Simulation summary

formula  system  method  remark  result
OH-terminated amorphous SiO2 (4.1 OH nm⁻²)  MoCl5 adsorbed on a full inhibitor layer of tris(dimethylamino)(methyl)silane (bound by SiMe(NMe2)3 + H* → SiC5H15N2* + C2H7N; 1.4 per nm²), less one molecule per cell,, surface cell area 1.45 nm²  transition-state theory on optB88-vdW//r²SCAN+rVV10  not checked against measurements; one patch of a glass that a learned potential made; the slab has a lower form; with estimated vibrations  Arrhenius E_des for intact molecular desorption at 400 °C 1.42 eV; lg(k_des/s⁻¹), molecular desorption, T = 250 °C 4.6; lg(k_des/s⁻¹), molecular desorption, T = 400 °C 7.7; lg(k_des/s⁻¹), molecular desorption, T = 550 °C 9.6
clean W(110)  MoCl5 adsorbed on a full inhibitor layer of p-toluidine (bound by toluidine → C7H8N* + ½ H2; 2.0 per nm²), less one molecule per cell,, surface cell area 1.48 nm²  transition-state theory on r²SCAN+rVV10  not checked against measurements; with estimated vibrations  Arrhenius E_des for intact molecular desorption at 400 °C 7.58 eV; log10 of the prefactor of molecular desorption in s⁻¹ at 400 °C 18.7; lg(k_des/s⁻¹), molecular desorption, T = 250 °C -54.4; lg(k_des/s⁻¹), molecular desorption, T = 400 °C -38.1; lg(k_des/s⁻¹), molecular desorption, T = 550 °C -27.8
clean Ru(0001)  tricarbonyl(2,3-dimethylbutadiene)ruthenium adsorbed on a full inhibitor layer of pyridine (bound by pyridine → pyridine*; 2.5 per nm²), surface cell area 1.57 nm²  transition-state theory on r²SCAN+rVV10  not checked against measurements; it binds more strongly between the inhibitors; with estimated vibrations  Arrhenius E_des for intact molecular desorption at 250 °C 0.66 eV; log10 of the prefactor of molecular desorption in s⁻¹ at 250 °C 18.4; lg(k_des/s⁻¹), molecular desorption, T = 150 °C 10.6; lg(k_des/s⁻¹), molecular desorption, T = 250 °C 12.1
amorphous Al2O3 with 7.2 OH per nm²  Mo(CO)6 adsorbed on a full inhibitor layer of 1,2,4-triazole (bound by triazole + OH* → C2H2N3* + H2O; 2.7 per nm²), less one molecule per cell,, 1.11 nm² cell  transition-state theory on rev-vdW-DF2//r²SCAN+rVV10  not checked against measurements; one patch of a glass that a learned potential made; the slab has a lower form; with estimated vibrations  Arrhenius E_des for intact molecular desorption at 250 °C 0.36 eV; lg(k_des/s⁻¹), molecular desorption, T = 150 °C 12.1; lg(k_des/s⁻¹), molecular desorption, T = 250 °C 13.0